Compound & Space group & System & Theory & Remark & Result \\
\hline
NH$_3$ on O-precovered Mo(110) (10.7 O/nm²) & - & periodic surface cell of 1.12 square nanometres & rev-vdW-DF2 & the layer has a lower arrangement that the search missed & shortest bond from adsorbate N to surface Mo 2.30 Å; N-H bond length within the adsorbate 1.03 Å \\
B_Ir defect 3.8 Å below the Ir(100) surface & - & boron relaxes away from the ideal site & rev-vdW-DF2 & the real surface reconstructs, unlike this one & height of B above the clean surface's top atoms -3.74 Å; displacement of B from the lattice site 1.45 Å; distance from B to the nearest Ir 2.06 Å; Bader charge of B 0.40 e; largest displacement of a host atom 0.11 Å \\
Sc$_3$Cu$_4$Ge$_4$ & #71 & r2SCAN-optimized geometry with lattice parameters a < b < c & r²SCAN + Boltzmann transport with a constant mean free path & this method missed its lab check; so anisotropic that a polycrystal's value can lie far from the mean & apparent carrier density from the size of the mean Hall coefficient at 295 K 0.755 ×10²² cm⁻³; Hall mobility at 295 K per nm of mean free path 2.79 cm²/(V s) \\
gas-phase OH⁺ formation via e⁻ + AlO(OH) → AlO + OH⁺ + 2e⁻ & - & - & r²SCAN-D4//ωB97X-D3(BJ) & not checked against measurements & thermochemical threshold energy at 0 K 17.61 eV \\